First-principles data

Crystal	Symmetry	Case	Theory	Remark	Isotropic hyperfine coupling constant a_iso for ¹¹⁵In [MHz]	Anisotropic ¹¹⁵In hyperfine interaction constant b (A∥ = a + 2b) [MHz]
bixbyite In2O3	Ia-3	interstitial O next to interstitial O, charge +1, spin 1/2, about C1 symmetry, nucleus: In with 6 O at 2.11 to 2.24 Å, 4.63 Å from the atom with the most spin	PBEsol on HSE06 geometries	the isotropic part lacks core polarization	-7.28	0.45